Crystal; Space group; Case; Method; Result
anti-CdI2-type Ti2O; P-3m1; +2% uniaxial strain along [1-100]; r²SCAN; V/N 12 A^3/atom
As2Os3; P-3m1, trigonal; under +4.5% shear between [0001] and [11-20]; HSE06; computed bandgap energy 0.0 eV